Relaxed structures from a DFT study of Al(CH3)2 adsorbed on Al/Sc-terminated Al3Sc(111) precovered with 10.3 Sc per nm²

They can include metastable forms and reference structures, such as a clean host or a free molecule. Learned potentials proposed many of the starting structures, and made any amorphous part.

A slab (Al49C2H6Sc28), relaxed in rev-vdW-DF2 with the first 32 atoms held:
85
Lattice="11.5808 0 0 -5.7904 10.0292 0 0 0 27.5" pbc="T T F"
Sc 0 0 6
Al 2.895 0 6
Sc 5.79 0 6
Al 8.686 0 6
Al -1.448 2.507 6
Al 1.448 2.507 6
Al 4.343 2.507 6
Al 7.238 2.507 6
Sc -2.895 5.015 6
Al 0 5.015 6
Sc 2.895 5.015 6
Al 5.79 5.015 6
Al -4.343 7.522 6
Al -1.448 7.522 6
Al 1.448 7.522 6
Al 4.343 7.522 6
Al 1.448 0.836 8.364
Al 4.343 0.836 8.364
Al 7.238 0.836 8.364
Al 10.133 0.836 8.364
Sc 0 3.343 8.364
Al 2.895 3.343 8.364
Sc 5.79 3.343 8.364
Al 8.686 3.343 8.364
Al -1.448 5.85 8.364
Al 1.448 5.85 8.364
Al 4.343 5.85 8.364
Al 7.238 5.85 8.364
Sc -2.895 8.358 8.364
Al 0 8.358 8.364
Sc 2.895 8.358 8.364
Al 5.79 8.358 8.364
Al -0.004 1.683 10.737
Sc 2.894 1.669 10.726
Sc 8.678 1.669 10.726
Sc -0.006 6.692 10.739
Sc 5.786 6.692 10.727
Al -4.344 9.193 10.743
Al -1.454 9.198 10.736
Al 1.444 9.2 10.734
Al 4.334 9.192 10.744
Al 5.787 1.68 10.764
Al -1.474 4.188 10.758
Al 1.463 4.187 10.762
Al 4.331 4.187 10.78
Al 7.239 4.186 10.785
Al -2.911 6.667 10.759
Al 2.901 6.668 10.757
Al -0.01 4.936 13.021
Al -1.557 7.573 13.013
Al 1.541 7.575 13.014
Sc -0.011 0.022 13.071
Al -1.424 2.529 13.072
Al 1.411 2.526 13.068
Al 4.384 2.519 13.108
Al 7.184 2.517 13.106
Al 5.781 4.965 13.093
Al -4.33 7.57 13.099
Al 4.314 7.566 13.096
Al -2.915 9.991 13.102
Sc -0.01 9.996 13.114
Al 2.897 9.991 13.101
Sc 2.886 5.028 13.288
Sc 8.673 5.03 13.291
Sc -0.006 6.738 15.185
Sc 2.884 1.692 15.438
Sc 8.688 1.691 15.437
Sc -0.002 3.356 15.404
Sc 5.784 6.651 15.423
Sc 5.785 3.378 15.487
Sc -2.873 8.317 15.476
Sc 2.859 8.316 15.473
Sc 5.782 9.967 16.035
Sc 5.788 0.034 16.109
Sc -2.518 5.036 16.54
Sc 2.529 5.037 16.54
Al 0.004 5.532 17.643
H -2.179 4.024 18.639
H 2.188 4.022 18.634
C -1.738 5.044 18.758
C 1.746 5.042 18.756
H -2.565 5.795 18.774
H 2.571 5.794 18.772
H 1.35 5.047 19.783
H -1.34 5.053 19.785

A slab (Al49C2H6Sc28), relaxed in rev-vdW-DF2 with the first 32 atoms held:
85
Lattice="11.5808 0 0 -5.7904 10.0292 0 0 0 27.5" pbc="T T F"
Sc 0 0 6
Al 2.895 0 6
Sc 5.79 0 6
Al 8.686 0 6
Al -1.448 2.507 6
Al 1.448 2.507 6
Al 4.343 2.507 6
Al 7.238 2.507 6
Sc -2.895 5.015 6
Al 0 5.015 6
Sc 2.895 5.015 6
Al 5.79 5.015 6
Al -4.343 7.522 6
Al -1.448 7.522 6
Al 1.448 7.522 6
Al 4.343 7.522 6
Al 1.448 0.836 8.364
Al 4.343 0.836 8.364
Al 7.238 0.836 8.364
Al 10.133 0.836 8.364
Sc 0 3.343 8.364
Al 2.895 3.343 8.364
Sc 5.79 3.343 8.364
Al 8.686 3.343 8.364
Al -1.448 5.85 8.364
Al 1.448 5.85 8.364
Al 4.343 5.85 8.364
Al 7.238 5.85 8.364
Sc -2.895 8.358 8.364
Al 0 8.358 8.364
Sc 2.895 8.358 8.364
Al 5.79 8.358 8.364
Sc 2.892 1.673 10.727
Al 5.784 1.681 10.742
Sc 8.679 1.679 10.727
Al 7.233 4.179 10.735
Al -2.898 6.691 10.735
Sc -0.01 6.688 10.727
Sc 5.786 6.689 10.737
Al -1.459 9.194 10.742
Al 1.45 9.192 10.735
Al -0.003 1.667 10.783
Al -1.448 4.179 10.761
Al 1.45 4.184 10.783
Al 4.311 4.184 10.754
Al 2.885 6.668 10.762
Al -4.363 9.218 10.754
Al 4.353 9.211 10.762
Al 5.769 4.909 13.014
Al -4.261 7.593 13.014
Al 4.266 7.566 13.02
Al 1.395 2.538 13.09
Al 4.38 2.51 13.099
Al 7.189 2.523 13.1
Al -1.428 2.555 13.107
Al -0.031 4.973 13.107
Sc 8.641 5.04 13.111
Al -1.486 7.556 13.1
Al 1.469 7.552 13.071
Al -2.879 9.996 13.099
Sc 0.003 10.027 13.066
Al 2.88 9.996 13.071
Sc 11.574 0.006 13.288
Sc 2.887 5.018 13.289
Sc 5.829 6.664 15.188
Sc 2.858 1.693 15.427
Sc 8.695 1.658 15.437
Sc 0.017 6.685 15.437
Sc 2.902 8.354 15.406
Sc 0.023 3.33 15.485
Sc 5.765 3.394 15.475
Sc -2.952 8.354 15.474
Sc 5.742 0.028 16.028
Sc -2.865 4.998 16.101
Sc 3.104 5.324 16.538
Sc 5.628 9.695 16.537
Al 4.785 7.268 17.648
H 2.393 6.125 18.643
H 4.581 9.91 18.644
H 3.74 4.91 18.774
C 3.498 6 18.761
C 5.241 9.015 18.76
H -5.274 9.35 18.772
H 3.704 6.338 19.788
H 5.054 8.668 19.788

A slab (Al49C2H6Sc28), relaxed in rev-vdW-DF2 with the first 32 atoms held:
85
Lattice="11.5808 0 0 -5.7904 10.0292 0 0 0 27.5" pbc="T T F"
Sc 0 0 6
Al 2.895 0 6
Sc 5.79 0 6
Al 8.686 0 6
Al -1.448 2.507 6
Al 1.448 2.507 6
Al 4.343 2.507 6
Al 7.238 2.507 6
Sc -2.895 5.015 6
Al 0 5.015 6
Sc 2.895 5.015 6
Al 5.79 5.015 6
Al -4.343 7.522 6
Al -1.448 7.522 6
Al 1.448 7.522 6
Al 4.343 7.522 6
Al 1.448 0.836 8.364
Al 4.343 0.836 8.364
Al 7.238 0.836 8.364
Al 10.133 0.836 8.364
Sc 0 3.343 8.364
Al 2.895 3.343 8.364
Sc 5.79 3.343 8.364
Al 8.686 3.343 8.364
Al -1.448 5.85 8.364
Al 1.448 5.85 8.364
Al 4.343 5.85 8.364
Al 7.238 5.85 8.364
Sc -2.895 8.358 8.364
Al 0 8.358 8.364
Sc 2.895 8.358 8.364
Al 5.79 8.358 8.364
Al -0.003 1.676 10.735
Sc 2.885 1.673 10.727
Sc 8.682 1.674 10.737
Al 1.437 4.179 10.742
Al 4.345 4.177 10.735
Sc -0.003 6.688 10.727
Al 2.889 6.695 10.742
Sc 5.784 6.694 10.727
Al 4.338 9.194 10.735
Al 5.78 1.654 10.762
Al -1.468 4.204 10.754
Al 7.248 4.196 10.762
Al -2.898 6.681 10.783
Al -4.343 9.194 10.761
Al -1.445 9.198 10.783
Al 1.416 9.198 10.753
Al -1.366 2.579 13.014
Al 7.162 2.551 13.02
Al 2.874 9.923 13.014
Sc 11.537 0.026 13.11
Al 1.41 2.541 13.1
Al 4.365 2.537 13.072
Al 0.016 4.981 13.099
Sc 2.899 5.013 13.066
Al 5.775 4.981 13.071
Al 1.485 7.525 13.099
Al 4.295 7.538 13.101
Al -4.323 7.57 13.107
Al -1.5 7.552 13.09
Al -2.926 9.988 13.107
Sc 5.782 0.003 13.288
Sc 8.679 5.021 13.288
Sc 8.725 1.648 15.188
Sc 2.913 1.67 15.437
Sc 5.798 3.339 15.406
Sc -0.036 6.707 15.427
Sc 5.801 6.671 15.438
Sc -0.055 3.339 15.474
Sc -2.871 8.343 15.485
Sc 2.871 8.408 15.475
Sc 2.848 5.042 16.028
Sc -5.757 10.009 16.099
Sc 6 0.308 16.537
Sc 8.524 4.679 16.537
Al 7.679 2.252 17.649
H 5.287 1.109 18.638
H 7.48 4.895 18.642
C 6.391 0.985 18.759
C 8.138 4 18.76
H -2.377 4.333 18.773
H 0.843 9.925 18.776
H 6.593 1.325 19.787
H 7.948 3.653 19.788

A slab (Al49C2H6Sc28), relaxed in rev-vdW-DF2 with the first 32 atoms held:
85
Lattice="11.5808 0 0 -5.7904 10.0292 0 0 0 27.5" pbc="T T F"
Sc 0 0 6
Al 2.895 0 6
Sc 5.79 0 6
Al 8.686 0 6
Al -1.448 2.507 6
Al 1.448 2.507 6
Al 4.343 2.507 6
Al 7.238 2.507 6
Sc -2.895 5.015 6
Al 0 5.015 6
Sc 2.895 5.015 6
Al 5.79 5.015 6
Al -4.343 7.522 6
Al -1.448 7.522 6
Al 1.448 7.522 6
Al 4.343 7.522 6
Al 1.448 0.836 8.364
Al 4.343 0.836 8.364
Al 7.238 0.836 8.364
Al 10.133 0.836 8.364
Sc 0 3.343 8.364
Al 2.895 3.343 8.364
Sc 5.79 3.343 8.364
Al 8.686 3.343 8.364
Al -1.448 5.85 8.364
Al 1.448 5.85 8.364
Al 4.343 5.85 8.364
Al 7.238 5.85 8.364
Sc -2.895 8.358 8.364
Al 0 8.358 8.364
Sc 2.895 8.358 8.364
Al 5.79 8.358 8.364
Sc 2.895 1.67 10.733
Al 5.788 1.678 10.747
Sc 8.685 1.684 10.729
Al 7.219 4.181 10.73
Al -2.903 6.696 10.729
Sc -0.012 6.685 10.731
Sc 5.784 6.692 10.746
Al -4.355 9.208 10.749
Al -1.453 9.193 10.75
Al 1.447 9.196 10.73
Al 0.001 1.673 10.764
Al -1.44 4.176 10.751
Al 1.45 4.182 10.774
Al 4.316 4.186 10.76
Al 2.888 6.672 10.768
Al 4.347 9.202 10.756
Al 1.39 2.529 13.084
Al 4.384 2.511 13.099
Al 7.189 2.538 13.09
Al -1.427 2.556 13.121
Al 5.762 4.939 13.056
Al -0.044 4.972 13.116
Sc 8.638 5.038 13.05
Al -1.493 7.55 13.109
Al 1.477 7.548 13.056
Al -4.277 7.58 13.056
Al 4.275 7.559 13.084
Al -2.87 9.981 13.111
Sc 0.02 10.026 13.089
Al 2.902 10.011 13.06
Sc 0.009 0.003 13.183
Sc 2.867 5.003 13.267
Sc 5.854 6.667 15.312
Sc 2.862 1.698 15.421
Sc 0.035 6.703 15.441
Sc 2.792 8.44 15.393
Sc 8.653 1.686 15.451
Sc 0.058 3.331 15.488
Sc 5.776 3.368 15.471
Sc -2.926 8.339 15.497
Sc -2.762 4.958 15.968
Sc 5.651 0.018 16.065
Sc 5.582 9.787 16.247
Sc 3.168 5.366 16.485
H 7.239 7.104 16.911
C 6.509 7.817 17.539
Al 4.355 7.723 17.597
H -4.48 8.763 17.68
H 4.322 5.012 18.443
H 6.624 7.312 18.517
C 3.818 5.986 18.674
H 2.719 5.817 18.777
H 4.152 6.227 19.695

A slab (Al49C2H6Sc28), relaxed in rev-vdW-DF2 with the first 32 atoms held:
85
Lattice="11.5808 0 0 -5.7904 10.0292 0 0 0 27.5" pbc="T T F"
Sc 0 0 6
Al 2.895 0 6
Sc 5.79 0 6
Al 8.686 0 6
Al -1.448 2.507 6
Al 1.448 2.507 6
Al 4.343 2.507 6
Al 7.238 2.507 6
Sc -2.895 5.015 6
Al 0 5.015 6
Sc 2.895 5.015 6
Al 5.79 5.015 6
Al -4.343 7.522 6
Al -1.448 7.522 6
Al 1.448 7.522 6
Al 4.343 7.522 6
Al 1.448 0.836 8.364
Al 4.343 0.836 8.364
Al 7.238 0.836 8.364
Al 10.133 0.836 8.364
Sc 0 3.343 8.364
Al 2.895 3.343 8.364
Sc 5.79 3.343 8.364
Al 8.686 3.343 8.364
Al -1.448 5.85 8.364
Al 1.448 5.85 8.364
Al 4.343 5.85 8.364
Al 7.238 5.85 8.364
Sc -2.895 8.358 8.364
Al 0 8.358 8.364
Sc 2.895 8.358 8.364
Al 5.79 8.358 8.364
Sc 2.882 1.673 10.733
Al 5.788 1.68 10.737
Sc 8.688 1.671 10.741
Sc -0.001 6.695 10.732
Sc 5.785 6.686 10.745
Al -4.341 9.189 10.726
Al -1.453 9.2 10.743
Al 1.449 9.198 10.746
Al 4.331 9.188 10.733
Al -0.005 1.687 10.759
Al -1.455 4.186 10.762
Al 1.442 4.184 10.763
Al 4.329 4.182 10.752
Al 7.247 4.185 10.759
Al -2.895 6.673 10.754
Al 2.887 6.68 10.755
Sc 5.785 0.024 13.081
Al -1.4 2.506 13.139
Al 1.38 2.513 13.134
Al 4.359 2.531 13.069
Al 7.191 2.54 13.074
Al 5.777 4.95 13.07
Al -0.008 4.971 13.076
Al -4.274 7.551 13.066
Al -1.484 7.576 13.081
Al 1.476 7.571 13.102
Al 4.255 7.551 13.065
Al -2.897 9.992 13.097
Al 2.894 9.985 13.115
Sc 5.792 9.983 13.053
Sc -2.89 5.029 13.204
Sc 2.875 5.02 13.173
Sc 5.784 6.699 15.329
Sc 8.631 1.686 15.44
Sc 5.761 3.307 15.424
Sc -0.026 6.677 15.407
Sc -2.889 8.36 15.449
Sc 2.905 1.68 15.457
Sc -0.033 3.469 15.499
Sc 2.9 8.354 15.504
Sc -0.105 0.333 15.945
Sc -0.027 9.971 16.051
Sc 3.229 5.046 16.246
Sc 8.426 4.979 16.317
H 6.91 8.012 16.82
H -3.181 7.013 17.267
C 7.246 7.046 17.326
Al 5.926 5.267 17.634
H 7.109 7.312 18.389
H 8.474 4.319 18.504
C 7.411 4.483 18.82
H 7.095 3.49 19.171
H 7.492 5.144 19.702
